Crystal & Functional & Remark & hop frequency per pathway along the bottom of the step at 25 °C [s⁻¹] & hop frequency per pathway along the bottom of the step at 100 °C [s⁻¹] & hop frequency per pathway along the bottom of the step at 250 °C [s⁻¹] & hop frequency per pathway along the bottom of the step at 400 °C [s⁻¹] \\
\hline
individual Au adatom at the Pt(111) B-step with triangular microfacets & transition-state theory on RPBE with PBEsol's prefactor & the same calculation in r2SCAN+rVV10 missed its lab check on barriers; the program warned about an electronic state & 4.6e+06 & 6e+07 & 1.1e+09 & 5.6e+09 \\
a single Au adatom at a B step (with a triangular microfacet) of Al(111) & transition-state theory on r²SCAN+rVV10 & this method missed its lab check on barriers & 48 & 6400 & 1.7e+06 & 3.7e+07 \\
individual Bi adatom at the Au(111) B-step with triangular microfacets & transition-state theory on PBEsol with r²SCAN+rVV10's prefactor & the same calculation in r2SCAN+rVV10 missed its lab check on barriers & 17000 & 640000 & 3.9e+07 & 3.8e+08 \\
a single Ag adatom at an A step (with a square microfacet) of Os(0001) & transition-state theory on r²SCAN+rVV10 & this method missed its lab check on barriers & 1.7e+06 & 3.1e+07 & 8.6e+08 & 5.4e+09 \\
a single Pd adatom at a B step (with a triangular microfacet) of Rh(111) & transition-state theory on r²SCAN+rVV10 with PBEsol's prefactor & this method missed its lab check on barriers; the slab's magnetism may be an artefact & 320 & 29000 & 5.1e+06 & 8.9e+07 \\
a single Au adatom at a close-packed step of Ta(110) & transition-state theory on PBEsol & the same calculation in r2SCAN+rVV10 missed its lab check on barriers & 61000 & 1.9e+06 & 9.2e+07 & 7.9e+08 \\